First-principles data

Task: estimate the ωB97X-D3(BJ) result for the transition state of the gas-phase protolysis ScCp2Cl + HCl → ScCpCl2 + CpH (singlet path).
Answer: d(Sc–C) of the breaking bond 2.52 angstrom, Mayer bond index of the breaking Sc···C bond 1.38, d(H–Cl) of the breaking bond 1.53 angstrom, Mayer bond index of the breaking H···Cl bond 0.50, length of the forming Sc–Cl bond 2.58 angstrom and Sc–Cl Mayer bond order (forming bond) 0.55